Within RPBE//rev-vdW-DF2, Ti(NH3)I(ads) → Ti(NH3)(ads) + I(ads) on TiN(100) with mixed N/Ti termination (remark: this method puts whole depositions too far uphill) is found to have a ΔE of reaction with adsorbates at infinite separation of 1.01 eV. Within RPBE//rev-vdW-DF2, the N2H4* → 2 NH2* step on Mo(110) bearing an adlayer of 2.7 CH2CHCH2/nm² (1.12 nm² cell) (remark: not checked against measurements) is found to have a ΔE of reaction with adsorbates at infinite separation of -2.91 eV. Within r2SCAN+rVV10, the reaction Ge2H6(g) → GeH3* + GeH3* (dissociative adsorption; the two halves go to facing atoms of two dimer rows) at whichever two nearby dimer atoms give the lowest path (bare Si and bare Si) on clean 2×1 reconstruction of Si(001), using a four-dimer slab cell (1.18 nm² cell) (remark: not checked against measurements; a state with two lone dangling bonds may have a lower, spin-polarized form; its electronic state is in doubt) is found to have a reaction energy relative to the separated reactants of -2.27 eV. The reaction C3H7Cl2Si* + H2 → C3H8Cl2Si + H* at a full inhibitor layer of trichloro(propyl)silane (bound by Si(nPr)Cl3 + H* → SiC3H7Cl2* + HCl; 2.7 per nm²) on amorphous Al2O3 with 7.2 OH per 100 Å² of surface (1.11 nm² cell) was studied in ωB97M-V//r2SCAN+rVV10 (remark: r2SCAN+rVV10 missed its lab check on layers' densities and losses; one patch of a glass that a learned potential made; other bonds change too; the slab has a lower form), where its energy change of reaction from isolated reactants to adsorbed products equals 1.22 eV, its reaction energy from the separated reactants to the separated products equals 2.25 eV and its gaseous product desorption energy equals 1.03 eV. Within r2SCAN+rVV10, the reaction Mo(cht)(CO)3 → Mo(cht)(CO)2* + CO* (Mo(cht)(CO)3 = tricarbonyl(cycloheptatriene)molybdenum) at a full inhibitor layer of acetic acid (bound by AcOH → C2H3O2* + ½ H2; 7.4 per nm²), less one molecule per cell, on clean W(110) surface (1.48 nm² cell) (remark: not checked against measurements) is found to have an energy change of reaction from isolated reactants to adsorbed products of -0.70 eV. The reaction BuSH → SBu* + H* (by S-H scission; BuSH = butanethiol) on Ge(100)-2×1:H, with a single H on every dimer atom (1.28 nm² cell) was studied in r2SCAN+rVV10 (remark: not checked against measurements), where its energy change of reaction from isolated reactants to adsorbed products equals -0.46 eV. the reaction SiCl2I2* → SiCl2I* + I* on Si-terminated TiSi(210) (axes b < c < a) was studied in optB88-vdW//rev-vdW-DF2 (remark: not checked against measurements; an adsorbate has partly split), where its ΔE of reaction with adsorbates at infinite separation equals -0.80 eV. Within rev-vdW-DF2, the reaction Al(CH3CH(CH2)CH3)F2* → Al(CH3CH(CH2)CH3)F* + F* on Al-terminated RuAl(100) (remark: this method puts whole depositions too far uphill) is found to have a ΔE of reaction with adsorbates at infinite separation of 0.84 eV. Within rev-vdW-DF2, the reaction TaF5* + AlCl3* → AlCl3F* + TaF4* on Al-terminated Al3Ta(110) (remark: this method puts whole depositions too far uphill) is found to have a ΔE of reaction with adsorbates at infinite separation of -0.27 eV. Within r2SCAN+rVV10//rev-vdW-DF2, the reaction Rh(acac)* + H* → Rh* + Hacac* on Rh(111) (Hacac: acetylacetone (enol), acac: acetylacetonate) (remark: this method puts whole depositions too far uphill; the slab's lower magnetic state isn't used) is found to have a ΔE of reaction with adsorbates at infinite separation of 0.26 eV. The reaction Cl* + H* → HCl(g) (recombinative desorption) at neighbouring atoms of two dimers in one row (Si-Cl and Ge-H) on otherwise clean Si0.75Ge0.25(001)-(2×1) coherently strained to Si (−1.0% strain) (2.36 nm² cell) was studied in HSE06-D3(BJ)//r2SCAN+rVV10 (remark: not checked against measurements; one random arrangement of the alloy), where its net reaction energy to the desorbed, separated products equals 2.10 eV. The reaction Ru(dmbd)(CO)2* + H2 → Ru(dmbd)(CO)2(H2) (which leaves the surface) on β-Si3N4(0001) with 6.0 OH and 6.0 NH per nm², carrying the product of Ru(dmbd)(CO)3 → Ru(dmbd)(CO)2* + CO (1.50 nm² cell) was studied in rev-vdW-DF2//r2SCAN+rVV10 (remark: not checked against measurements; the slab has a lower form), where its energy change of reaction from isolated reactants to adsorbed products equals -0.20 eV, its reaction energy from the separated reactants to the separated products equals 0.25 eV and its gaseous product desorption energy equals 0.46 eV. Within optB88-vdW//rev-vdW-DF2, the reaction CoCl2* + Si* → CoCl* + SiCl* on Co/Si-terminated CoSi(100) (remark: this method puts whole depositions too far uphill) is found to have a ΔE of reaction with adsorbates at infinite separation of 0.41 eV. The reaction Si-O + H2 → Si-H + H-O of one molecule with one Si-O bond in amorphous SiO2 with one OH group per six Si atoms (Si36O75H6 model) (at one 1.63 Å bond picked for a low product, with the attacked Si bonded to 4 O, and the leaving O to 2 Si at an angle of 125° to the bond) was studied in PBE0-D3(BJ) on r2SCAN+rVV10 geometries (remark: the same calculation in r2SCAN+rVV10 missed its lab check on reaction energies; the glass is a bond-switching model), where its ΔE_rxn (vs. free molecule + empty glass, negative = favourable) equals 0.51 eV. CH3OH(ads) → CH3O(ads) + H(ads) on CoAl(110) with mixed Al/Co termination was studied in r2SCAN+rVV10//rev-vdW-DF2 (remark: not checked against measurements; the slab's lower magnetic state isn't used), where its ΔE of reaction with adsorbates at infinite separation equals -1.55 eV. Within RPBE//rev-vdW-DF2, the reaction Al(iPr-amd)I* → AlI* + iPr-amd* on Al-terminated θ-CuAl2(001) (iPr-amd: N,N'-diisopropylacetamidinate) (remark: this method puts whole depositions too far uphill) is found to have a ΔE of reaction with adsorbates at infinite separation of -0.38 eV.